Calculated properties

GGA-PBE run on rhombohedral AlBiO3 (space group R3c) finished: density = 8.237 g/cm³, mean distance to the nearest neighbour = 1.982 Å, lattice constant a = 5.424 Å, lattice constant c = 13.48 Å, mean distance from Al to its 6 nearest neighbours = 1.948 Å; vs observed: density 8.201 g/cm³ (perovskite, from unit-cell volume), a = 5.375, c = 13.393 Å (trigonal)
r²SCAN run on Ta3Nb2WC6 (space group P-62m) finished: density = 11.99 g/cm³, mean distance to the nearest neighbour = 2.243 Å, lattice constant a = 5.242 Å, lattice constant c = 5.730 Å, mean distance from Nb to its 6 nearest neighbours = 2.264 Å, mean distance from W to its 6 nearest neighbours = 2.226 Å